Crystal, Case, Method, Remark, Result
clean TiN (100) facet, "reaction C2H5S* → C2H5* + S* at a full inhibitor layer of diethyl sulfide (bound by Et2S → C2H5S* + C2H5*; 2.2 per nm²), slab cell with a surface area of 1.78 nm²", transition-state theory on rev-vdW-DF2//r²SCAN+rVV10, "r2SCAN+rVV10 missed its lab check on layers' densities and losses; the product can fall back, so it assumes a further step that takes 1 s; the products may lie far above their lowest places; the reference surface relaxed to a lower form; with estimated vibrations", "common logarithm of the net per-site reaction rate in s⁻¹ at 150 °C, competition from other reactions ignored -8.4; common logarithm of the net per-site reaction rate in s⁻¹ at 250 °C, competition from other reactions ignored -6.8; common logarithm of the net per-site reaction rate in s⁻¹ at 350 °C, competition from other reactions ignored -5.7; common logarithm of the net per-site reaction rate in s⁻¹ at 450 °C, competition from other reactions ignored -4.9"
bare W(110) surface, "reaction AlMe2(OiPr) → AlMe(OiPr)* + Me* (AlMe2(OiPr) = isopropoxodimethylaluminium) at a full inhibitor layer of butanethiol (bound by BuSH → C4H9S* + ½ H2; 6.1 per nm²), cell footprint 1.48 nm², gas pressure set to 10 Pa", transition-state theory on r²SCAN+rVV10, "not checked against measurements; a higher saddle may lie on the way; from a constrained structure, not a true saddle; the inhibitors move aside, over an unknown barrier; the product can fall back, so it assumes a further step that takes 1 s; with estimated vibrations", "common logarithm of the net per-site reaction rate in s⁻¹ at 150 °C, competition from other reactions ignored -43.5; common logarithm of the net per-site reaction rate in s⁻¹ at 250 °C, competition from other reactions ignored -38.2; common logarithm of the net per-site reaction rate in s⁻¹ at 350 °C, competition from other reactions ignored -34.6"
a-SiO2 slab with 4.1 surface OH per nm², "reaction O-H* + Ru(EtCp)2 → O-Ru(EtCp)* + EtCpH (Ru(EtCp)2 = bis(ethylcyclopentadienyl)ruthenium) at a full inhibitor layer of 2,2,6,6-tetramethyl-3,5-heptanedione (enol) (bound by Hthd + OH* → C11H19O2* + H2O; 1.4 per nm²), less one molecule per cell,, cell footprint 1.45 nm², gas pressure set to 10 Pa", transition-state theory on ωB97M-V//r²SCAN+rVV10, "not checked against measurements; one patch of a glass that a learned potential made; the product can fall back, so it assumes a further step that takes 1 s; the slab has a lower form; with estimated vibrations", "common logarithm of the net per-site reaction rate in s⁻¹ at 250 °C, competition from other reactions ignored -12.4; common logarithm of the net per-site reaction rate in s⁻¹ at 350 °C, competition from other reactions ignored -10.0"
bare Cu(110), "reaction Hf(NMe2)4 → C8H23HfN4* + H* (by C-H scission; Hf(NMe2)4 = tetrakis(dimethylamido)hafnium) at a full inhibitor layer of aniline (bound by aniline → C6H6N* + ½ H2; 3.7 per nm²), less one molecule per cell,, 1.08 nm² cell, gas at 10 Pa", transition-state theory on rev-vdW-DF2//r²SCAN+rVV10, not checked against measurements; assumes that the H is carried off; with estimated vibrations, "common logarithm of the net per-site reaction rate in s⁻¹ at 150 °C, competition from other reactions ignored -0.1; common logarithm of the net per-site reaction rate in s⁻¹ at 250 °C, competition from other reactions ignored -1.2; common logarithm of the net per-site reaction rate in s⁻¹ at 350 °C, competition from other reactions ignored -1.8"